CaLaIrCu(110) surface in Amm2, No. 38, slab thickness = 8.6 Å by HSE06 hybrid DFT → calculated band gap 0.00 eV